- amorphous InGaZnO₄ with a low mass density of 4.75 g cm⁻³, Zn atom (bonded to 4 O; 2.46 Å from the defect) at interstitial H (charge -1; as a hydroxyl; nearest metals Zn at 2.4 Å, Zn at 2.4 Å, Zn at 2.5 Å, Zn at 2.5 Å and Ga at 2.6 Å): r²SCAN (remark: such values missed their lab check; a learned potential made the glass; it may ionize in a larger cell; metals trap two of the electrons, and in HSE06 such forms are almost never as stable as charge +1) quadrupole coupling C_Q of ⁶⁷Zn -24.7 MHz, field-gradient asymmetry η 0.88